Computed values

crystal, theory, remark, result
Ag3Mo on amorphous HfO2, DFT-r2SCAN, a learned potential made the glass, Φm of the separated electrode 4.156 eV; work of adhesion Wad for rigid separation 0.735 J/m²
Im-3m Ta(100) on I-42m NiSi3P4(100), r2SCAN+rVV10, -, shortest interatomic distance across the interface 2.40 angstrom; interfacial dipole energy -0.93 eV